Computed values

Compound; Symmetry; System; Functional; Remark; Formation energy [eV]
CaCuW2O8; P-1; neutral H interstitial defect, 36-site supercell, all Δμ = 0 relative to the elemental phases; SOGGA; doubtful: it includes the strain energy of another functional's geometry; -0.94
Ga3Al2B3P8; P222; neutral Al-on-B antisite (site 1 of 3), 32-atom cell, from the pure elements; GGA-PBEsol; -; -1.50
theta-Al2O3; -; neutral Al-site vacancy (4-fold site), O-rich limit, 30-atom supercell; MACE-MPA-0 (machine-learned potential); -; 4.39
MgCd2Zn3S6; P3m1; neutral Mg antisite on the Zn site (site 2 of 3), 48-site supercell, all Δμ = 0 relative to the elemental phases; DFT-LDA; doubtful: it includes the strain energy of another functional's geometry; -1.40
MgGa5; R32; neutral Ga-site vacancy (next to 10 Ga and 2 Mg), Ga-rich limit, 24-atom supercell; OFR2; doubtful: it includes the strain energy of another functional's geometry; 0.16
SbVO4; I41md; neutral O vacancy (next to 2 Sb and 1 V), 24-atom cell, from the pure elements; r2SCAN+D3(BJ); -; 3.99
ScNiAl; P31m; neutral Sc-site vacancy, 27-site supercell, all Δμ = 0 relative to the elemental phases; DFT-LDA; doubtful: it includes the strain energy of another functional's geometry; 3.63
Sc2BiSbTe6; Cm; neutral Sc interstitial, 30-site supercell, all Δμ = 0 relative to the elemental phases; rVV10; doubtful; -1.23
Li2In2STe3; C2; neutral S antisite on the Te site (site 1 of 2), 32-site supercell, all Δμ = 0 relative to the elemental phases; r²SCAN; -; -0.49
ZnIn2TiO6; R3; neutral In vacancy (site 2 of 2), 40-atom cell, from the pure elements; GGA-PBEsol; -; 7.66
RhAgP2O8; C2/m; neutral P-site vacancy, 36-site supercell, all Δμ = 0 relative to the elemental phases; GGA-PBEsol; -; 8.86
Hf2Mo4CN5; C2; neutral Mo vacancy (site 2 of 2), 36-atom cell, from the pure elements; MACE-MPA-0 (machine-learned potential); -; 0.21
Sc4O; Pm-3m; neutral Sc-site vacancy (12-fold site), O-rich limit, 35-atom supercell; HSE; doubtful: it includes the strain energy of another functional's geometry; -0.44
Ti2Ni; I4/mcm; neutral Ni-site vacancy, Ni-rich limit, 24-atom supercell; PET-OMat-S (machine-learned potential); -; 1.93
Mg2Cr3GaS8; R-3m; neutral Cr antisite on the Mg site, 28-site supercell, all Δμ = 0 relative to the elemental phases; r2SCAN+rVV10; "not the ground state; doubtful: it includes the strain energy of another functional's geometry"; 2.00
Zr2Ti3NbN6; Pm; neutral Zr antisite on the Ti site (site 3 of 3), 24-site supercell, all Δμ = 0 relative to the elemental phases; GGA-PBEsol; -; 0.23